Computed values

| crystal | case | functional | remark | optical (vertical) defect level for charge -2 → -3, referenced to the valence band edge of Al0.25Ga0.75N [eV] | E_rel (q: -2 → -3, after the vertical transition) [eV] | optical (vertical) defect level for charge -3 → -2, referenced to the valence band edge of Al0.25Ga0.75N [eV] | E_rel (q: -3 → -2, after the vertical transition) [eV] | ΔQ between the relaxed geometries of charge states -2 and -3 [amu^½ Å] |
|---|---|---|---|---|---|---|---|---|
| Al vacancy near the interface of SiO2 on the polar faces of Al0.25Ga0.75N | IF 1, metal-face (0001) Al0.25Ga0.75N against SiO2, depth 5.8 Å in Al0.25Ga0.75N, NN: 4 N | HSE | one site in one model; not converged with the cell's size; an unsure charge correction; this method missed its lab check | 3.04 | 0.75 | 1.69 | 0.59 | 2.2 |